{"compound": "ferroelectric orthorhombic hafnium oxide", "system": "Ta-Y pair (TaHf–YHf), charge +1, spin 1/2, about C1 symmetry, nucleus: Hf with 7 O at 2.08 to 2.25 Å, 2.11 Å from the atom with the most spin", "method": "PBEsol on HSE06 geometries", "remark": "the electron may be partly the host's own", "net spin on the atom (in its Voronoi cell) [electrons]": -0.008}